Computed values

TaAsBr (space group R3m, No. 160) (at p = 1 GPa) was studied in rev-vdW-DF2, where its volume per atom equals 20.9 Å³/atom.
NiZnInSb (space group P3m1, No. 156) was studied in SevenNet-l3i5 (machine-learned potential), where its volume per atom equals 19.9 Å³/atom.
Within DFT (PBEsol), ordered TiGe0.5Si1.5 (space group P2/c, No. 13) is found to have a volume per atom of 14.2 Å³/atom.
ordered In0.25Ga0.75P (space group R3m, No. 160) was studied in DFT (PBE), where its volume per atom equals 22.2 Å³/atom.